DFT results

With r2SCAN+U, we obtain for MgCo2V2O8 [C2/m, No. 12] a 11 component of the elastic stiffness tensor in Voigt notation of 235 GPa, a 12 component of the elastic stiffness tensor in Voigt notation of 98.7 GPa, a 13 component of the elastic stiffness tensor in Voigt notation of 90.9 GPa, a 22 component of the elastic stiffness tensor in Voigt notation of 204 GPa, a 23 component of the elastic stiffness tensor in Voigt notation of 86.0 GPa and a 33 component of the elastic stiffness tensor in Voigt notation of 223 GPa. Calculations on ScCu2Zn4 [I4/mmm, No. 139] with DFT-r2SCAN yield a 11 component of the elastic stiffness tensor in Voigt notation of 181 GPa, a 12 component of the elastic stiffness tensor in Voigt notation of 92.4 GPa, a 13 component of the elastic stiffness tensor in Voigt notation of 58.0 GPa, a 33 component of the elastic stiffness tensor in Voigt notation of 232 GPa, a 44 component of the elastic stiffness tensor in Voigt notation of 43.9 GPa and a 66 component of the elastic stiffness tensor in Voigt notation of 56.7 GPa. With DFT-r2SCAN, we obtain for La5Mg2 [C2/m, No. 12] a 46 component of the elastic stiffness tensor in Voigt notation of 0.5 GPa. With DFT-r2SCAN, we obtain for Pd15ZnBi4 [P4/mmm] a 11 component of the elastic stiffness tensor in Voigt notation of 190 GPa, a 12 component of the elastic stiffness tensor in Voigt notation of 119 GPa, a 13 component of the elastic stiffness tensor in Voigt notation of 128 GPa, a 33 component of the elastic stiffness tensor in Voigt notation of 179 GPa, a 44 component of the elastic stiffness tensor in Voigt notation of 52.6 GPa and a 66 component of the elastic stiffness tensor in Voigt notation of 37.6 GPa. Calculations on C5H11CuNO7S [P21, No. 4] with r2SCAN+rVV10 yield a 11 component of the elastic stiffness tensor in Voigt notation of 46.0 GPa, a 12 component of the elastic stiffness tensor in Voigt notation of 11.6 GPa, a 13 component of the elastic stiffness tensor in Voigt notation of 16.6 GPa, a 22 component of the elastic stiffness tensor in Voigt notation of 30.0 GPa, a 23 component of the elastic stiffness tensor in Voigt notation of 18.9 GPa and a 33 component of the elastic stiffness tensor in Voigt notation of 40.9 GPa. Calculations on Na2PbP2O7 [P-1] with DFT-r2SCAN yield a 11 component of the elastic stiffness tensor in Voigt notation of 74.2 GPa, a 12 component of the elastic stiffness tensor in Voigt notation of 21.6 GPa, a 13 component of the elastic stiffness tensor in Voigt notation of 24.2 GPa, a 22 component of the elastic stiffness tensor in Voigt notation of 91.1 GPa, a 23 component of the elastic stiffness tensor in Voigt notation of 34.1 GPa and a 33 component of the elastic stiffness tensor in Voigt notation of 76.0 GPa. Calculations on LaP7 [P21/c, No. 14] with DFT-r2SCAN yield a 46 component of the elastic stiffness tensor in Voigt notation of -3.1 GPa. Calculations on MgNi4CoO8 [P-1, No. 2] with r2SCAN+U yield a 45 component of the elastic stiffness tensor in Voigt notation of 1.4 GPa, a 46 component of the elastic stiffness tensor in Voigt notation of 0.1 GPa and a 56 component of the elastic stiffness tensor in Voigt notation of -2.6 GPa. With DFT-r2SCAN, we obtain for NaBrO2 [P21/c, No. 14] a 44 component of the elastic stiffness tensor in Voigt notation of 20.2 GPa, a 55 component of the elastic stiffness tensor in Voigt notation of 8.2 GPa, a 66 component of the elastic stiffness tensor in Voigt notation of 6.7 GPa, a 15 component of the elastic stiffness tensor in Voigt notation of -1.4 GPa, a 25 component of the elastic stiffness tensor in Voigt notation of 2.7 GPa and a 35 component of the elastic stiffness tensor in Voigt notation of -0.9 GPa. With DFT-r2SCAN, we obtain for Na3AgO2 [Ibam] a 11 component of the elastic stiffness tensor in Voigt notation of 107 GPa, a 12 component of the elastic stiffness tensor in Voigt notation of 37.5 GPa, a 13 component of the elastic stiffness tensor in Voigt notation of 32.1 GPa, a 22 component of the elastic stiffness tensor in Voigt notation of 111 GPa, a 23 component of the elastic stiffness tensor in Voigt notation of 33.8 GPa and a 33 component of the elastic stiffness tensor in Voigt notation of 102 GPa. Calculations on Cr2OSe [P21/m, No. 11] with DFT-r2SCAN yield a 46 component of the elastic stiffness tensor in Voigt notation of -1.1 GPa. Calculations on NiAuZn [P21/m] with DFT-r2SCAN yield a 46 component of the elastic stiffness tensor in Voigt notation of 0.2 GPa. With r2SCAN+rVV10, we obtain for SrCaY2Se4 [P2/m, No. 10] a 11 component of the elastic stiffness tensor in Voigt notation of 119 GPa, a 12 component of the elastic stiffness tensor in Voigt notation of 32.5 GPa, a 13 component of the elastic stiffness tensor in Voigt notation of 47.6 GPa, a 22 component of the elastic stiffness tensor in Voigt notation of 120 GPa, a 23 component of the elastic stiffness tensor in Voigt notation of 48.2 GPa and a 33 component of the elastic stiffness tensor in Voigt notation of 105 GPa. With DFT-r2SCAN, we obtain for wurtzite-derived Zn2PN3 a 44 component of the elastic stiffness tensor in Voigt notation of 107 GPa, a 55 component of the elastic stiffness tensor in Voigt notation of 91.3 GPa and a 66 component of the elastic stiffness tensor in Voigt notation of 95.4 GPa. Calculations on Ti5Ga2As [Amm2] with DFT-r2SCAN yield a 11 component of the elastic stiffness tensor in Voigt notation of 255 GPa, a 12 component of the elastic stiffness tensor in Voigt notation of 56.3 GPa, a 13 component of the elastic stiffness tensor in Voigt notation of 55.0 GPa, a 22 component of the elastic stiffness tensor in Voigt notation of 263 GPa, a 23 component of the elastic stiffness tensor in Voigt notation of 101 GPa and a 33 component of the elastic stiffness tensor in Voigt notation of 270 GPa. Calculations on C17H19NO2 [P21] with r2SCAN+rVV10 yield a 11 component of the elastic stiffness tensor in Voigt notation of 16.7 GPa, a 12 component of the elastic stiffness tensor in Voigt notation of 9.1 GPa, a 13 component of the elastic stiffness tensor in Voigt notation of 8.9 GPa, a 22 component of the elastic stiffness tensor in Voigt notation of 17.3 GPa, a 23 component of the elastic stiffness tensor in Voigt notation of 9.3 GPa and a 33 component of the elastic stiffness tensor in Voigt notation of 19.3 GPa. Calculations on Mg2PdF8 [C2/m, No. 12] with DFT-r2SCAN yield a 46 component of the elastic stiffness tensor in Voigt notation of -5.1 GPa. With r2SCAN+rVV10, we obtain for C18H33N3O5 [P1] a 44 component of the elastic stiffness tensor in Voigt notation of 4.4 GPa, a 55 component of the elastic stiffness tensor in Voigt notation of 2.9 GPa, a 66 component of the elastic stiffness tensor in Voigt notation of 4.7 GPa, a 14 component of the elastic stiffness tensor in Voigt notation of 2.4 GPa, a 15 component of the elastic stiffness tensor in Voigt notation of 2.4 GPa and a 16 component of the elastic stiffness tensor in Voigt notation of 1.7 GPa. Calculations on Zn2TiF8 [C2/m, No. 12] with DFT-r2SCAN yield a 46 component of the elastic stiffness tensor in Voigt notation of 2.3 GPa. With r2SCAN+rVV10, we obtain for InTeF [P21/m, No. 11] a 44 component of the elastic stiffness tensor in Voigt notation of 4.6 GPa, a 55 component of the elastic stiffness tensor in Voigt notation of 9.9 GPa, a 66 component of the elastic stiffness tensor in Voigt notation of 1.1 GPa, a 15 component of the elastic stiffness tensor in Voigt notation of -0.9 GPa, a 25 component of the elastic stiffness tensor in Voigt notation of 0.7 GPa and a 35 component of the elastic stiffness tensor in Voigt notation of 2.0 GPa. Calculations on La2ZnSi [P21/m] with DFT-r2SCAN yield a 44 component of the elastic stiffness tensor in Voigt notation of 45.2 GPa, a 55 component of the elastic stiffness tensor in Voigt notation of 24.3 GPa, a 66 component of the elastic stiffness tensor in Voigt notation of 22.6 GPa, a 15 component of the elastic stiffness tensor in Voigt notation of 3.5 GPa, a 25 component of the elastic stiffness tensor in Voigt notation of 0.9 GPa and a 35 component of the elastic stiffness tensor in Voigt notation of 2.0 GPa. With r2SCAN+rVV10, we obtain for CaSn2Te3 [P-3m1, No. 164] a 11 component of the elastic stiffness tensor in Voigt notation of 78.5 GPa, a 12 component of the elastic stiffness tensor in Voigt notation of 20.3 GPa, a 13 component of the elastic stiffness tensor in Voigt notation of 33.6 GPa, a 33 component of the elastic stiffness tensor in Voigt notation of 68.9 GPa, a 44 component of the elastic stiffness tensor in Voigt notation of 42.4 GPa and a 14 component of the elastic stiffness tensor in Voigt notation of 18.0 GPa. Calculations on FePd3O6 [Cmmm, No. 65] with r2SCAN+U yield a 44 component of the elastic stiffness tensor in Voigt notation of 29.5 GPa, a 55 component of the elastic stiffness tensor in Voigt notation of 63.4 GPa and a 66 component of the elastic stiffness tensor in Voigt notation of 105 GPa. With DFT-r2SCAN, we obtain for LaMg2Cu2 [C2/m, No. 12] a 46 component of the elastic stiffness tensor in Voigt notation of -7.2 GPa.